SG4 gives neutral antisite Sn on the Ga sublattice (Sn_Ga) in intermetallic La5Ga2Sn in I4/mcm (relative to the pure elements, supercell of 32 atoms) (remark: doubtful: it includes the strain energy of another functional's geometry) a formation energy E_f of -0.85 eV. r2SCAN meta-GGA gives neutral antisite Pt on the Co sublattice (Pt_Co) in intermetallic Y5Co2Pt in Fmmm (relative to the pure elements, supercell of 32 atoms) a formation energy E_f of -2.52 eV.